Simulation summary

[r2SCAN + Boltzmann transport] Li2RhAl (F-43m) (remark: this method missed its lab check): electron mean free path λ at 295 K, from the ρλ product and the phonon-limited resistivity = 13.0 nm, electronic mean free path at 295 K, weighted by contribution to the current = 13.6 nm
[DD-PBE0 on r2SCAN+rVV10 geometries] (Ta, N) co-doped rutile TiO2 with 2 Ta replacing Ti and 2 N replacing O in 8 formula units, lowest-energy configuration found, zero stress, space group P1 (remark: not checked against measurements): calculated bandgap = 2.8 eV
[CCSD(T)//ωB97X-D3(BJ)] Cl⁻ + YCl2(PH3)⁺ ion-pair channel of gas-phase YCl3(PH3) under electron impact (remark: not checked against measurements): thermochemical threshold at 0 K = 7.81 eV
[r2SCAN] Cl_Ni at the Σ3 (111)[1-10] STGB in CsCl-type NiAl, lowest-energy site, one solute atom per 0.57 nm²: shortest Cl-Ni distance from the solute = 2.09 Å, shortest Cl-Al distance from the solute = 2.35 Å, Bader charge of the Cl solute = -1.05 e, atomic volume of the Cl solute (Voronoi) = 15.0 Å3
[PBEsol] cubic diamond (C), Mn_i diffusion, path: the lowest for long-range travel, charge 0 (remark: a change of spin could lower the barrier; the same calculation in r2SCAN missed its lab check): lowest principal component of the activation elastic dipole tensor, transition state minus the orientation average of the ground state (positive if the crystal expands) = -29.1 eV, intermediate principal component of the activation elastic dipole, saddle point minus orientation-averaged ground state (positive if it expands the crystal) = 20.1 eV, ΔP_max, largest principal elastic dipole of the transition state after subtracting the orientation-averaged ground-state dipole (positive for dilatation of the crystal) = 20.1 eV
[r2SCAN+rVV10] bare RuAl(110) surface, surface Al atom (bonded to 6 Ru and 3 Al, and to F of the adsorbate; level with the adsorbate-free surface's top heavy atom) beside reacted HF (split into F (on Al and Ru) and H (on Ru)), areal coverage of 1.00 per square nanometer (remark: other products may be lower): Al-Ru bond length (min) = 2.54 Å, longest Al–Ru bond length = 2.73 Å, Al-Al bond length (min) = 2.87 Å, longest Al–Al bond = 2.97 Å, bond length between surface Al and adsorbate F = 1.76 Å
[r2SCAN+rVV10//rev-vdW-DF2] reaction Ni(acac)* → Ni(CH3C(O)CHC(CH2)O)* + H* on Ni(111), acac: acetylacetonate (remark: the same calculation in rev-vdW-DF2 missed its lab check): forward activation barrier from the adsorbed reactant = 0.36 eV
[PBEsol with spin–orbit coupling + Landauer transport] Σ49 (9-14)[11-2] symmetric tilt grain boundary in bcc W (remark: the same calculation in r2SCAN missed its lab check): ASR (area-specific resistance) = 1.79 fΩ m², average electron reflection coefficient = 58.8 %, Landauer conductance per unit cross-sectional area = 0.3285 ×10¹⁵ S/m²
[r2SCAN] F segregated at the Σ5 (210)[001] symmetric tilt grain boundary in fcc Ir, Γ = 1/0.83 atoms/nm² (remark: this method missed its lab check): impurity segregation energy from substitutional solution in bulk iridium, energetically most favourable site (negative if bound) = -1.41 eV
[B3LYP-D4/C-PCM] the first intermediate in the aqueous cleavage of the Ge-Si bond of Ge(SiH3)(OH)2-SiH3 (a cluster model of SiGe) by water, 3 further explicit waters, in pure water, associative path; at this point: adduct: interatomic distance r(Ge-Si) for the bond to the departing group = 2.398 Å
[HSE06 ΔSCF on r2SCAN+rVV10 geometries] clean a-InGaZnO4 slab, C atom (bonded to 3 H and C; one of 2 alike) of intact adsorbed Ru(EtCp)2, areal coverage of 0.86 per square nanometer (remark: its lab check passed, but had no case like this; one small patch, and a learned potential made the glass; a bond of the surface opens): carbon 1s ionisation energy referred to the adsorbate-free surface's vacuum level after calibration against a single measured line = 291.03 eV
[CCSD(T)//ωB97X-D3(BJ)] gaseous BH2(PH3), name: dihydrido(phosphine)boron (remark: not checked against measurements): IE_v = 6.88 eV, adiabatic IE = 6.63 eV, adiabatic electron affinity (rearranged anion) = 2.94 eV, vertical electron detachment energy of the rearranged anion = 3.37 eV
[RPBE] single adsorbed molybdenum atom on (110)-oriented tantalum strained 1.5% in biaxial tension (remark: not checked against measurements): adatom migration barrier for hopping in the most favorable direction = 0.661 eV
[LAK on r2SCAN geometries] amorphous In-Ga oxide (In:Ga = 1:1), O atom (bonded to 1 In and 2 Ga; to 2 In and 2 Ga without the defect; 3.99 Å from the defect) at interstitial H (charge +1; as a hydroxyl; nearest metals Ga at 2.5 Å, Ga at 2.7 Å, In at 2.7 Å, In at 2.7 Å and Ga at 2.8 Å) (remark: such values missed their lab check; a learned potential made the glass): ¹⁷O C_Q = 4.85 MHz
[HSE06] h-BN (P63/mmc, No. 194), As_N center, each chemical potential set to the energy per atom of the pure element (remark: not checked against measurements): energy of defect formation with the Fermi level at the gap centre = 6.79 eV, thermodynamically stable charge state at E_F = E_VBM + E_g/2 = 0.00 e, formation energy E_f of the defect with charge +1 for a Fermi level at the top of the valence band = 6.19 eV, formation energy E_f of the defect with charge 0 for a Fermi level at the top of the valence band = 6.79 eV, formation energy E_f of the defect with charge -1 for a Fermi level at the top of the valence band = 11.77 eV
[rev-vdW-DF2] Ti(CH3NCH2)(N(CH3)2)2Cp adsorbed on N/Ti-terminated TiN(100): shortest Ti–N bond length between adsorbate and surface = 2.08 Å, shortest bond from adsorbate Ti to surface Ti = 3.01 Å, shortest C–Ti bond length between adsorbate and surface = 2.37 Å, shortest N–Ti bond length between adsorbate and surface = 2.17 Å, maximum Ti–C bond distance in the adsorbate = 2.38 Å, maximum Ti–N bond distance in the adsorbate = 2.33 Å